Fr4TlCl5 in I4, No. 79 was studied in r2SCAN+rVV10, where its effective mass of electrons equals 0.99 mₑ. NpTa4O12 in I4/mmm was studied in r2SCAN, where its effective mass of electrons equals 17.00 mₑ. Within r2SCAN, LiYMo2O8 in P-1, No. 2 is found to have an effective mass of electrons of 20.00 mₑ. Within r2SCAN+rVV10, BiF5 in C2/c is found to have an effective mass of electrons of 0.99 mₑ. Within r2SCAN, Sr2ZnMoN4 in Pmmn is found to have an effective mass of electrons of 0.91 mₑ. Within r2SCAN+rVV10, Li2Mg(SeO3)2 in P-3, No. 147 is found to have an effective mass of electrons of 1.40 mₑ. CsRbSiTeSe2 in C2/m, No. 12 was studied in r2SCAN+rVV10, where its effective mass of electrons equals 1.00 mₑ. Ba2Cu2PuS5 in C2/m, No. 12 was studied in r2SCAN, where its effective mass of electrons equals 19.00 mₑ. Within r2SCAN+rVV10, MgPu2Br6 in C2/m, No. 12 is found to have an effective mass of electrons of 7.80 mₑ. K2SrCdBi2 in Pmc21, No. 26 was studied in r2SCAN+rVV10, where its effective mass of electrons equals 0.05 mₑ. K2CePuS4 in P2/m was studied in r2SCAN+rVV10, where its effective mass of electrons equals 11.00 mₑ. Within r2SCAN, Zn2GaCr3Se8 in R-3m, No. 166 is found to have an effective mass of electrons of 0.24 mₑ. Sr2MnMoO6 in C2/c was studied in r2SCAN+U, where its effective mass of electrons equals 1.20 mₑ. Within r2SCAN+rVV10, Tc2O7 in Pbca, No. 61 is found to have an effective mass of electrons of 5.00 mₑ. Within r2SCAN+rVV10, Hg2SIBr in C2/m, No. 12 is found to have an effective mass of electrons of 0.26 mₑ. Na2FeReO6 in R-3, No. 148 was studied in r2SCAN+U, where its effective mass of electrons equals 1.30 mₑ. Li7Ca2CuN4 in Imm2 was studied in r2SCAN, where its effective mass of electrons equals 0.35 mₑ. Within r2SCAN+rVV10, C8H11Cl2N3O4 in P-1, No. 2 is found to have an effective mass of electrons of 2.70 mₑ. C11H9BrCl2O2 in P-1, No. 2 was studied in r2SCAN+rVV10, where its effective mass of electrons equals 6.70 mₑ. LuScO3 in Pnma was studied in r2SCAN, where its effective mass of electrons equals 2.60 mₑ. Within r2SCAN+rVV10, CsLi2PuBr6 in R3, No. 146 is found to have an effective mass of electrons of 46.00 mₑ. KGe3As3 in Pnma, No. 62 was studied in r2SCAN+rVV10, where its effective mass of electrons equals 0.36 mₑ. Cr2V2OF6 in Fd-3m, No. 227 was studied in r2SCAN+U, where its effective mass of electrons equals 2.50 mₑ. ZnV4(PO4)6 in P-1, No. 2 was studied in r2SCAN+U, where its effective mass of electrons equals 5.10 mₑ.